{"formula": "Pb3Zn2Se2Te3", "sg": "R3m", "case": "in the Hg3Zn2Se2Te3 lattice", "xc": "DFT-PBEsol", "remark": "doubtful: the gap is so narrow that the bands may be crossed or inverted", "theoretical smallest direct gap [eV]": 0.714}
{"formula": "intermetallic Ti3Ga", "sg": "Pmmn", "xc": "DFT-PBEsol", "energy of formation [eV/atom]": -0.3}
{"formula": "Na4BaSb2 (sodium barium antimonide)", "sg": "R-3m", "xc": "DFT-HSE06", "theoretical band gap [eV]": 1.4}
{"formula": "intermetallic Cu2PtIn", "sg": "I4/mmm", "xc": "SCAN", "density of states within about 0.2 eV of the Fermi level [states/eV per atom]": 0.333, "mean Fermi velocity [10⁵ m/s]": 10.25}
{"formula": "intermetallic NiAuSn", "sg": "I4/mmm", "xc": "SCAN+rVV10", "theoretical band gap [eV]": 0.0}
{"formula": "intermetallic NiCu2Sn2", "sg": "P-6m2", "case": "+1.2% shear deformation between [1-100] and [0001]", "xc": "DFT-r2SCAN", "mean distance to the nearest neighbour [Å]": 2.507, "shortest distance from Cu to its first shell of neighbours [Å]": 2.518, "longest distance from Cu to its first shell of neighbours [Å]": 2.803}
{"formula": "intermetallic La2Au3Ga", "sg": "Pmm2", "case": "in the Sr2Au3Ga lattice", "xc": "DFT-r2SCAN", "density of states within about 0.2 eV of the Fermi level [states/eV per atom]": 0.638}
{"formula": "Sr4Pt", "sg": "P2/m", "xc": "DFT-PBEsol", "mean distance from the Sr site to its first shell of neighbours [Å]": 2.944}
{"formula": "PbTa2O6", "sg": "P4/mmm", "case": "+1.5% uniaxial strain along [001]", "xc": "WC", "theoretical smallest direct gap [eV]": 2.526}
{"formula": "ordered W0.5Mo1.5Ta", "sg": "Cmm2", "xc": "DFT (LDA)", "theoretical band gap [eV]": 0.0}
{"formula": "ScAuOSe", "sg": "Cmme", "xc": "DFT-r2SCAN", "remark": "without LO-TO splitting", "top optical phonon [cm-1]": 514}
{"formula": "Ni3Rh", "sg": "Pm-3m", "xc": "DFT-PBEsol", "volume [Å³/atom]": 11}
{"formula": "MgBeGe2As4", "sg": "I-4", "case": "in the MgBeSn2As4 lattice", "xc": "PET-OMAD-S (machine-learned potential)", "remark": "without LO-TO splitting", "top optical phonon [cm-1]": 413}
{"formula": "ZrPt3S8 (zirconium platinum sulfide)", "sg": "P-3m1", "xc": "DFT (LDA)", "remark": "doubtful: it relaxed to a cell whose proportions differ from the given one's by over 8%", "energy of formation [eV/atom]": -0.8}
{"formula": "CdZn4Se2Te3", "sg": "R3m", "case": "uniaxial strain ε = -2% along [1-100]", "xc": "Stillinger-Weber (force field)", "energy relative to the unstrained cell [meV/atom]": 2.485, "uniaxial stress, positive in tension [GPa]": -1.510}
{"formula": "La4O (lanthanum oxide)", "sg": "Pm-3m", "xc": "DFT-r2SCAN", "volume [Å³/atom]": 28}